Computed values

1. Hf$_{2}$ScN$_{3}$ [Immm, orthorhombic]: PET-OMAD-S (machine-learned potential) transverse speed of sound in a polycrystal 3.935 km/s, elastic Debye temperature 577.7 K
2. Hf$_{5}$ZrN$_{6}$O$_{3}$ [Cm, monoclinic]: MACE-MPA-0+D3(BJ) (machine-learned potential) transverse speed of sound in a polycrystal 2.820 km/s, elastic Debye temperature 412.5 K
3. NaAgRe2O8 [I-4]: SevenNet-0 (machine-learned potential) transverse speed of sound in a polycrystal 1.212 km/s, elastic Debye temperature 165.1 K
4. InGaScAlO$_{6}$ [Cm, monoclinic]: MACE-MPA-0 (machine-learned potential) transverse speed of sound in a polycrystal 3.683 km/s, elastic Debye temperature 532.2 K
5. Cs$_{3}$KCl$_{4}$ [Im$\bar{3}$m, cubic]: DFT-LDA transverse speed of sound in a polycrystal 1.889 km/s, elastic Debye temperature 201.6 K
6. TiAl$_{3}$O$_{6}$ [R3, rhombohedral]: MACE-MPA-0 (machine-learned potential) transverse speed of sound in a polycrystal 5.218 km/s, elastic Debye temperature 826.9 K
7. Nb$_{3}$BC [Pmc2$_{1}$, orthorhombic]: PET-OMAD-S (machine-learned potential) transverse speed of sound in a polycrystal 4.310 km/s, elastic Debye temperature 621.7 K
8. In$_{2}$Al$_{3}$As$_{5}$ [R3m, rhombohedral]: DFT (PBEsol) transverse speed of sound in a polycrystal 2.704 km/s, elastic Debye temperature 307.0 K
9. Cd$_{2}$Hg$_{2}$Zn$_{4}$P$_{4}$BrCl$_{3}$ [Fmm2, orthorhombic]: PET-OMAD-S (machine-learned potential) transverse speed of sound in a polycrystal 1.692 km/s, elastic Debye temperature 194.0 K
10. Sc$_{4}$InN$_{5}$ [Immm, orthorhombic]: DFT (PBEsol) transverse speed of sound in a polycrystal 5.185 km/s, elastic Debye temperature 757.1 K
11. Sn4Se7S [P1]: PET-MAD-S 1.6 (machine-learned potential) transverse speed of sound in a polycrystal 1.531 km/s, elastic Debye temperature 160.3 K
12. Mg$_{3}$CdH$_{6}$F$_{2}$ [Amm2, orthorhombic]: SevenNet-0 (machine-learned potential) transverse speed of sound in a polycrystal 2.938 km/s, elastic Debye temperature 430.7 K
13. Na$_{2}$LiN$_{3}$O$_{6}$ [Imm2, orthorhombic]: DFT (PBEsol) transverse speed of sound in a polycrystal 1.942 km/s, elastic Debye temperature 283.4 K
14. Sr$_{2}$AlIn$_{3}$S$_{8}$ [Pm, monoclinic]: PET-OMat-S+D3(BJ) (machine-learned potential) transverse speed of sound in a polycrystal 2.334 km/s, elastic Debye temperature 265.0 K
15. ScAl3O6 [R3]: DFT (PBEsol) transverse speed of sound in a polycrystal 5.476 km/s, elastic Debye temperature 864.7 K
16. CdAlCrS$_{4}$ [Imma, orthorhombic]: PET-OMat-S (machine-learned potential) transverse speed of sound in a polycrystal 2.845 km/s, elastic Debye temperature 351.4 K